1. Y2CaGe4O12 in Cmme: DD-r²SCANH with spin-orbit coupling calculated bandgap 6.87 eV
2. ordered Sc0.125Al0.875N in Cm: HSE net spin moment 0.00 Bohr magnetons per atom
3. Cu3Au7 in P4/mmm: r²SCAN formation energy -0.04 eV per atom
4. δ′-NbN in P63/mmc: phonons alone in r²SCAN, at 300 K electron mean free path λ at 300 K (r2SCAN, with any SOC correction) 15.5 nm, ρph(300 K) from r2SCAN with any SOC correction 17.89 micro-ohm cm